Within HSE06 on r²SCAN geometries, V-doped SiGe (F-43m, 7.3×10²⁰ cm⁻³, 3.12% of Ge sites substituted) (atomically ordered alloy, neutral dopants on a regular lattice, r2SCAN cell of the dopant-free crystal, SOC off) (remark: this method missed its lab check) is found to have a calculated doping-induced change in the separation of the host-like conduction and valence band edges of 0.085 eV. La at the Zr position neighboring La at the Zr position in baddeleyite (ZrO2) (charge -1, spin 1/2, about C1 symmetry, nucleus: O with 3 Zr at 2.06 to 2.15 Å, 2.56 Å from the atom with the most spin) was studied in DD-PBE0 on HSE06 geometries (remark: this charge is never the stable one; the sign means little, as η is near 1), where its C_Q(¹⁷O) equals 1.09 MHz.